ordered Sn₀.₂₅Ge₀.₇₅S₀.₂₅Se₀.₇₅ (Pm), bismuth at the germanium position (next to 1 S and 2 Se), substituted fraction x = 1/12 by r2SCAN+rVV10 -> substitution energy E_sub 0.59 eV
ordered Ga₂.₅Al₀.₅N₂As (P3m1), carbon at the nitrogen position (site 2 of 4), substituted fraction x = 1/12 by WC (remark: doubtful: it includes the strain energy of another functional's geometry) -> substitution energy E_sub 0.98 eV
HfZr2SiO8 (I-4), Ga substituting for Si, 1 in 4 by DFT (PBE) (remark: doubtful: it includes the strain energy of another functional's geometry) -> substitution energy E_sub 4.80 eV
Ta₅Si₃ (Fmmm), antimony at the silicon position (10-fold site), substituted fraction x = 1/12 by DFT (PBE) (remark: doubtful: it includes the strain energy of another functional's geometry) -> substitution energy E_sub 1.84 eV
ordered Ge₁.₅Si₁.₅N₄ (P-6), indium at the germanium position, substituted fraction x = 1/6 by r2SCAN+rVV10 (remark: doubtful: it includes the strain energy of another functional's geometry) -> substitution energy E_sub 2.99 eV
SrB₆ (Pm-3m), sodium at the strontium position, substituted fraction x = 1/8 by AM05 (remark: doubtful: it includes the strain energy of another functional's geometry) -> substitution energy E_sub 2.81 eV
Ni2AuAlSb2 (R3m), Pb substituting for Sb (4-fold site), 1 in 8 by DFT (PBEsol) -> substitution energy E_sub 0.84 eV
NaLiHg (P-6m2), In substituting for Li, 1 in 12 by DFT (PBE) (remark: doubtful) -> substitution energy E_sub -0.14 eV
ordered Cd₀.₅Zn₀.₅Se₀.₅Te₀.₅ (R3m), gallium at the cadmium position, substituted fraction x = 1/7 by SevenNet-0 (machine-learned potential) -> substitution energy E_sub 0.19 eV
cubic Laves phase ScAl₂, titanium at the scandium position, substituted fraction x = 1/8 by DFT-LDA (remark: doubtful: it includes the strain energy of another functional's geometry) -> substitution energy E_sub 0.64 eV
Mg₂PtO₄ (Imma), silver at the magnesium position (4-fold site), substituted fraction x = 1/8 by DFT (PBE) (remark: doubtful: it includes the strain energy of another functional's geometry) -> substitution energy E_sub 5.72 eV
Rb2ClI (P4/mmm), Te substituting for Cl, 1 in 8 by DFT (PBEsol) -> substitution energy E_sub 3.23 eV
Ga₂NAs (R3m), carbon at the nitrogen position, substituted fraction x = 1/7 by DFT (PBEsol) -> substitution energy E_sub 1.07 eV
tausonite (SrTiO₃), niobium at the titanium position, substituted fraction x = 1/8 by DFT (PBE) -> substitution energy E_sub 1.11 eV
ordered W₀.₅Mo₀.₅S₂ (P-6m2), antimony at the tungsten position, substituted fraction x = 1/4 by DFT (PBE) (remark: doubtful: it includes the strain energy of another functional's geometry) -> substitution energy E_sub 5.85 eV
tetragonal WO₃ (P4/ncc), niobium at the tungsten position, substituted fraction x = 1/8 by PET-MAD-S 1.6 (machine-learned potential) -> substitution energy E_sub 0.20 eV